Simulation summary

We ran TASK on Re substituting for Mn (site 3 of 3) in Mn7Fe9 (Pm-3m) (1 in 14) (remark: doubtful) and found that its density of states within about 0.4 eV of the Fermi energy is 1.053 states/eV per atom, its spin polarization ratio near the Fermi energy is -35.72 %, its cell spin magnetic moment is 86.68 μ_B and its largest single-site spin moment (m_max) is 3.256 μ_B.